Simulation summary

CCSD(T)//ωB97X-D3(BJ) predicts that the SiHSiH + H⁻ channel of DEA to gaseous Si2H3 (parent molecule: disilenyl radical) (remark: not checked against measurements) has a thermodynamic threshold (T = 0 K) of 1.39 eV.
optB88-vdW//rev-vdW-DF2 gives layer of Co adatoms on the Si-terminated (111) surface of CoSi2 (cell cross-section 1.12 nm^2) (remark: not checked against measurements; the surface itself rearranges; at best metastable in rev-vdW-DF2; lies above a mixture of thinner and denser layers in rev-vdW-DF2) a ΔE_f per adsorbate at 13.5 nm^-2 vs. Co(s), mean of 0.27 eV, a ΔE_f per adsorbate at 16.1 nm^-2 vs. Co(s), mean of 0.30 eV and a ΔE_f per adsorbate at 21.5 nm^-2 vs. Co(s), mean of 0.32 eV.
r2SCAN-D4//ωB97X-D3(BJ) predicts that an intermediate species in the vapor-phase ligand exchange of RhCl(PF3)2 with SiH2Cl2 producing RhH(PF3)2 and SiHCl3 (singlet spin state, its reacting bonds limited to the old rhodium–chlorine and the new rhodium–hydrogen) (remark: not checked against measurements) has a ΔH_298 with respect to the isolated reactants of -100.2 kJ/mol.
optB88-vdW//rev-vdW-DF2 gives the reaction Mo(C6H6)* → Mo(cyclo[CCHCHCHCHCH])* + H* on Mo(111) (remark: this method puts whole depositions too far uphill) an energy of reaction with all species adsorbed separately of -0.06 eV.
CCSD(T)//ωB97X-D3(BJ) predicts that the gas-phase dissociative electron attachment e⁻ + SiMe(OH) → SiMe⁻ + OH (remark: not checked against measurements) has a thermodynamic threshold (T = 0 K) of 4.41 eV.
DFT (PBEsol) gives the hcp Ru(0001) / 3 atomic planes of N-terminated rock-salt TiN(111) / hcp Ru(0001) junction (listed from the bottom up, matched at 9:7:9 surface cells, strained by up to 1.6%, each crystal's close-packed rows turned from the last one's by 19° then 19°) (remark: the same calculation in r2SCAN missed its lab check; an idealized interface) an interfacial adhesion energy of the top Ru on TiN of 2.94 J/m^2.
ωB97X-D3(BJ) predicts that gaseous GeMeI2 (name: diiodo(methyl)germanium) has a zero-point energy of 1.040 eV, a lowest vibrational frequency in the harmonic approximation of 68 1/cm and a largest harmonic wavenumber of 3182 1/cm.
transition-state theory on r2SCAN+rVV10 predicts that the reaction O-H* + Ru(EtCp)(NC4H4) → O-Ru(EtCp)* + pyrrole (Ru(EtCp)(NC4H4) = (ethylcyclopentadienyl)(pyrrolyl)ruthenium) on methylated amorphous SiO2 (a model of SiOCH), with 2.8 Si-CH3 and 1.4 OH per nm² (1.45 nm² cell, gas at 10 Pa) (remark: this method missed its lab check on sticking probabilities; one patch of a glass that a learned potential made; the slab may have a lower form) has a log10(r_net / s⁻¹) per site at 150 °C, competing reactions neglected of -9.7, a log10(r_net / s⁻¹) per site at 250 °C, competing reactions neglected of -7.2, a log10(r_net / s⁻¹) per site at 350 °C, competing reactions neglected of -5.5 and a log10(r_net / s⁻¹) per site at 450 °C, competing reactions neglected of -4.4.